When a neutral Si_Mo center in molybdenum disilicide (space group No. 69) ((110) biaxial strain ε = +0.75%, 27-atom cell, Si-rich limit) is calculated with MACE-MPA-0 (machine-learned potential), the ΔEf is 2.88 eV.